r²SCAN+rVV10 run on CdCuKS2 in No. 13 finished: nearest neighbours (Cu–S) = 2.13 Å, nearest neighbours (Cd–S) = 2.61 Å, nearest neighbours (K–S) = 3.20 Å
DFT-r2SCAN run on F5RbSn in No. 15 finished: volume = 21.0 Å³ per atom